PBEsol+SOC predicts that Mn6ZnGe (space group P-6m2) has a magnetization M of 2.39 Bohr magnetons per atom.